Calculated properties

the reaction Ru(Me-amd)2(CO)2* → Ru(Me-amd)2(CO)* + CO* on Ru(0001) precovered with 12.6 Si per nm², 1.59 nm² cell, Me-amd: N,N'-dimethylacetamidinate
functional: harmonic transition-state theory on RPBE//rev-vdW-DF2
remark: the surface itself rearranges; an adsorbed state may be short-lived; the layer has a lower arrangement that the search missed; the layer rearranges into a lower form than its reference; the search may have missed a lower arrangement of the layer; DFT didn't follow the whole path; may be too fast, as any rise to the separated fragments isn't counted; the reactant is unbound in this method, so this means little
log10 of the forward rate constant in s⁻¹ (200 °C): -7.0
log10 of the forward rate constant in s⁻¹ (300 °C): -4.1
log10 of the forward rate constant in s⁻¹ (400 °C): -2.1

reaction Mo(acac)* + O* → Mo(CH3C(O)CC(CH3)O)* + OH* on Mo(110), acac: acetylacetonate
functional: harmonic transition-state theory on r2SCAN+rVV10//rev-vdW-DF2
remark: the same calculation in rev-vdW-DF2 missed its lab check on barriers; the barrier may be far too high, as the path may not begin at the reactant's lowest pose
log10 of the forward rate constant in s⁻¹ (200 °C, per site at unit coverages): -4.5
log10 of the forward rate constant in s⁻¹ (300 °C, per site at unit coverages): -1.4
log10 of the forward rate constant in s⁻¹ (400 °C, per site at unit coverages): 0.7
log10 of the backward rate constant in s⁻¹ (300 °C, per site at unit coverages): 4.8